{"compound": "rhombohedral intermetallic La3Pt7Ag2", "space_group": "R-3m, #166", "method": "r²SCAN", "optical absorption per unit volume of a small spherical particle in water between 400 and 700 nm [μm²/μm³]": 15, "optical absorption per unit volume of a small spherical particle in water between 700 and 1350 nm [μm²/μm³]": 4.5}
{"compound": "Sc2MgSiC", "space_group": "P4/mmm", "method": "r²SCAN", "optical absorption per unit volume of a small spherical particle in water between 400 and 700 nm [μm²/μm³]": 12, "optical absorption per unit volume of a small spherical particle in water between 700 and 1350 nm [μm²/μm³]": 4.3}
{"compound": "orthorhombic intermetallic Ca2Pd5Ga5", "space_group": "Pmmm, #47", "method": "r²SCAN", "optical absorption per unit volume of a small spherical particle in water between 400 and 700 nm [μm²/μm³]": 28, "optical absorption per unit volume of a small spherical particle in water between 700 and 1350 nm [μm²/μm³]": 4.5}
{"compound": "SrAu4Al8Si", "space_group": "I4/mmm", "method": "r²SCAN", "optical absorption per unit volume of a small spherical particle in water between 400 and 700 nm [μm²/μm³]": 18, "optical absorption per unit volume of a small spherical particle in water between 700 and 1350 nm [μm²/μm³]": 7.0}
{"compound": "Sr3Pd4Sn2As2", "space_group": "P-3m1", "method": "r²SCAN", "optical absorption per unit volume of a small spherical particle in water between 400 and 700 nm [μm²/μm³]": 24, "optical absorption per unit volume of a small spherical particle in water between 700 and 1350 nm [μm²/μm³]": 7.6}
{"compound": "monoclinic Sr2IrSi2 (strontium iridium silicide)", "space_group": "C2/m, #12", "method": "r²SCAN", "optical absorption per unit volume of a small spherical particle in water between 400 and 700 nm [μm²/μm³]": 18, "optical absorption per unit volume of a small spherical particle in water between 700 and 1350 nm [μm²/μm³]": 6.7}
{"compound": "cubic intermetallic V15Rh", "space_group": "Pm-3m, #221", "method": "r²SCAN", "optical absorption per unit volume of a small spherical particle in water between 400 and 700 nm [μm²/μm³]": 10, "optical absorption per unit volume of a small spherical particle in water between 700 and 1350 nm [μm²/μm³]": 4.7}
{"compound": "orthorhombic intermetallic Ni3Pt2Ga8", "space_group": "Cmmm, #65", "method": "r²SCAN", "optical absorption per unit volume of a small spherical particle in water between 400 and 700 nm [μm²/μm³]": 20, "optical absorption per unit volume of a small spherical particle in water between 700 and 1350 nm [μm²/μm³]": 3.9}
{"compound": "hexagonal intermetallic ScCoAl", "space_group": "P-62m, #189", "method": "r²SCAN", "optical absorption per unit volume of a small spherical particle in water between 400 and 700 nm [μm²/μm³]": 14, "optical absorption per unit volume of a small spherical particle in water between 700 and 1350 nm [μm²/μm³]": 5.0}
{"compound": "tetragonal intermetallic Sr2PdPt3In4", "space_group": "P-4m2, #115", "method": "r²SCAN", "optical absorption per unit volume of a small spherical particle in water between 400 and 700 nm [μm²/μm³]": 29, "optical absorption per unit volume of a small spherical particle in water between 700 and 1350 nm [μm²/μm³]": 5.1}
{"compound": "Y5Ir4Ag", "space_group": "P4/mmm", "method": "r²SCAN", "optical absorption per unit volume of a small spherical particle in water between 400 and 700 nm [μm²/μm³]": 26, "optical absorption per unit volume of a small spherical particle in water between 700 and 1350 nm [μm²/μm³]": 4.1}
{"compound": "Ba2ScPd4Sb3", "space_group": "P-4m2", "method": "r²SCAN", "optical absorption per unit volume of a small spherical particle in water between 400 and 700 nm [μm²/μm³]": 21, "optical absorption per unit volume of a small spherical particle in water between 700 and 1350 nm [μm²/μm³]": 7.9}